Q: What does r2SCAN+U give for Ni<sub>3</sub>VO<sub>5</sub> [P2/m]?
A: The volume is 9.9 Å³/atom.

Q: What does r2SCAN+U give for SrLa<sub>2</sub>MnO<sub>6</sub> [Pmmn]?
A: The energy of formation is -3.10 eV/atom.

Task: estimate the DFT (r2SCAN) result for PtHg<sub>2</sub> [P4/mmm].
Answer: net moment 0.00 μB/atom

Q: What does PBEsol+DMFT at 600 K with a fixed double counting, paramagnetic give for FePdSi [Pnma] (double counting: fixed, bands: pbesol, kelvin: 600)?
A: The paramagnet's gap by DMFT is 0.0 eV, the mass enhancement by DMFT is 3.33, the electronic heat capacity coefficient γ by DMFT, per formula unit is 36.3 mJ/(mol K²), the paramagnet's largest lasting local moment along one axis by DMFT is 1.31 μB and the largest instantaneous local moment along one axis by DMFT is 2.05 μB.

Q: What does r2SCAN+rVV10 give for PaSn [Immm]?
A: The density is 9.62 g/cm³, the energy above competing phases is 257 meV/atom, the cohesive energy is 5.22 eV/atom and the states at Fermi level is 1.17 per eV per atom.

Task: estimate the r2SCAN+rVV10 result for HgZn<sub>2</sub>In<sub>4</sub>Se<sub>9</sub> [P1].
Answer: shear modulus 19 GPa and Young's modulus 48 GPa

Q: What does DFT (r2SCAN) give for the (120) surface plane of β-Li<sub>3</sub>AsO<sub>4</sub>?
A: The surface energy is 0.57 J/m2.

Q: What does r2SCAN+rVV10 give for Sc<sub>2</sub>Sn<sub>3</sub>N<sub>4</sub> [P3m1]?
A: The energy of formation is -0.94 eV/atom.

Q: What does r2SCAN+rVV10 give for NiCr<sub>2</sub>Se<sub>4</sub> [C2/m]?
A: The net moment is 0.00 μB/atom.

Q: What does DFT (r2SCAN) give for TiCo<sub>2</sub>Zn [I4/mmm]?
A: The energy of formation is -0.29 eV/atom.

Task: estimate the DFT (r2SCAN) result for Cs<sub>2</sub>S [Fm-3m].
Answer: energy of formation -1.23 eV/atom
When Cs2S (Pnma) is measured, the formation enthalpy is -360 kJ/mol (298 K).

Q: What does DFT (r2SCAN) give for K<sub>3</sub>Mn<sub>5</sub>Al<sub>2</sub>Ge<sub>2</sub>O<sub>18</sub> [P1]?
A: The net moment is 0.00 μB/atom.

Task: estimate the DFT (r2SCAN) result for FeRh2 [I4/mmm].
Answer: largest atomic moment 3.20 μB, magnetisation 0.00 T, size of the spin polarisation at Fermi level 0.00 % and lead of parallel spins over the best other order -124 meV per magnetic atom

Q: What does DFT (r2SCAN) give for Ba<sub>2</sub>Sr<sub>3</sub>O<sub>5</sub> [C2/m]?
A: The density is 5.46 g/cm³, the energy above competing phases is 23 meV/atom and the cohesive energy is 5.23 eV/atom.

Task: estimate the DFT (r2SCAN) result for the (100) surface plane of NaCoO<sub>2</sub> [Pna2<sub>1</sub>].
Answer: ionization energy 4.17 eV

Task: estimate the hybrid DFT (HSE06) result for Ba<sub>2</sub>Ni<sub>2</sub>O<sub>5</sub> [R-3m].
Answer: calculated band gap 3.12 eV

Q: What does r2SCAN+rVV10 give for CuMgMnPtSe<sub>4</sub> [P-3m1]?
A: The energy of formation is -0.73 eV/atom.

Task: estimate the DFT (r2SCAN) result for Ti<sub>2</sub>RhCu<sub>2</sub>Ge<sub>2</sub>Si<sub>2</sub> [P4/nmm].
Answer: volume 14.5 Å³/atom

Task: estimate the r2SCAN+rVV10 result for MoSe<sub>3</sub> [P2<sub>1</sub>].
Answer: energy of formation -0.54 eV/atom

Q: What does r2SCAN+rVV10 give for BiSbS<sub>3</sub> [R3m]?
A: The volume is 25.3 Å³/atom.

Q: What does HSEsol give for chalcopyrite ZnGeAs2 [I-42d]?
A: The calculated least direct gap is 1.10 eV, the calculated band gap with spin-orbit coupling is 1.01 eV, the density is 5.41 g/cm³ and the energy above competing phases is -59 meV/atom.
Experimentally, it has a band gap of 1.15 eV, a band gap of 1.15 eV (chalcopyrite, 300 K) and a density of 5.26 g/cm³ (298 K, pycnometry).

Q: What does DFT (r2SCAN) give for Mg<sub>2</sub>Cr<sub>5</sub>C<sub>3</sub> [Pm] (remark: the magnetic order is undecided)?
A: The net moment is 0.62 μB/atom.

Q: What does a learned potential, on a structure that the potential relaxed and DFT didn't give for ScFeC [P4<sub>2</sub>/mmc]?
A: The volume by a learned potential, on a structure that it relaxed and DFT didn't is 13.09 Å³ per atom, the formation energy by a learned potential, on a structure that it relaxed and DFT didn't is -0.252 eV per atom and the energy above rivals by a learned potential, on a structure that it relaxed and DFT didn't is 160 meV per atom.

Q: What does DFT (r2SCAN) give for RhVO4 [Pnc2]?
A: The net moment is 0.00 μB/atom.

Task: estimate the hybrid DFT (HSE06) result for NO<sub>2</sub> [Pnma].
Answer: calculated least direct gap 3.06 eV

Q: What does hybrid DFT (HSE06) give for Sr<sub>3</sub>ScInSb<sub>4</sub> [Pmn2<sub>1</sub>]?
A: The calculated least direct gap is 1.11 eV and the density is 4.82 g/cm³.

Q: What does DFT (PBEsol) give for TiTa<sub>3</sub>O<sub>8</sub> [Immm]?
A: The energy of formation is -2.79 eV/atom.

Task: estimate the r2SCAN+U result for V2SiO6 [C2/m] (remark: the magnetic order is undecided).
Answer: net moment 0.22 μB/atom

Q: What does r2SCAN+U give for Cu<sub>2</sub>SiO<sub>4</sub> [P4<sub>2</sub>/mcm]?
A: The shear modulus is 37 GPa and the Young's modulus is 100 GPa.

Task: estimate the DFT (r2SCAN) result for Ba<sub>2</sub>BiInO<sub>6</sub> [Fm-3m].
Answer: net moment 0.00 μB/atom

Q: What does DFT (r2SCAN) give for LiMnCrS<sub>3</sub> [R3c]?
A: The energy of formation is -1.15 eV/atom.

Q: What does DFT (r2SCAN) give for NbMn3C [P4/nmm]?
A: The volume is 13.1 Å³/atom.